transition-state theory on rev-vdW-DF2//r2SCAN+rVV10 (no better than guessing on published processes) predicts that the initial uptake of bis(ethylcyclopentadienyl)ruthenium after the inhibitor acetic acid (100 Pa; a layer with a one-molecule gap in each cell wherever it stays, which leaves SiOCH with none) on TiN(111), with a full layer of O in the places of the next N, and H on one O in three versus methylated amorphous SiO2 (a model of SiOCH), with 2.8 Si-CH3 and 1.4 OH per nm² (precursor supplied at 10 Pa) (remark: this method missed its lab check on sticking probabilities; first steps on ideal surfaces, not a film's selectivity; one patch of a glass that a learned potential made; the slab may have a lower form; this approach missed its lab check on selectivity; uptake on SiOCH may be too high; uptake on oxidised TiN is rough) has a log10 of the uptake rate on oxidised TiN over that on SiOCH (250 °C) of 2.3 and a log10 of the uptake rate on oxidised TiN over that on SiOCH (350 °C) of 1.3.